rubidium gold aluminum telluride RbAuAl2Te4 (space group C2/c, No. 15) by r²SCAN -> density 4.80 g/cm³, cohesive energy 3.17 eV/atom